DFT results

[DFT-HSE06] MnGe4Se5, (100) film, film thickness ~9 Å: ionization potential = 4.47 eV
[DFT-r2SCAN] RaBe2P2(1 0 0) slab (I4/mmm), film 5.6 angstroms in thickness: ionization potential = 3.89 eV
[r2SCAN+rVV10] Mg2BrI3 (Pm), sheet, 3-layer stack: ionization potential = 6.65 eV
[DFT-PBEsol] BeZnTe2 (I-42d), (110) surface, 10.3 Å film: ionization potential = 5.23 eV
[DFT-HSE06] Ba3In2As4 (C2/m), (010) surface, 8.8 Å film: ionization potential = 4.07 eV
[r2SCAN+D3(BJ)-ATM] NaAg2AsO4 (I-42m), (100) surface, 7.4 Å film: ionization potential = 5.90 eV
[TASK] orthorhombic silver indium selenide(0 1 0) slab, film 8.5 angstroms in thickness: ionization potential = 5.74 eV
[r2SCAN+D3(BJ)] Na3LiWO5(1 0 0) slab (P-1), film 10.4 angstroms in thickness: ionization potential = 3.47 eV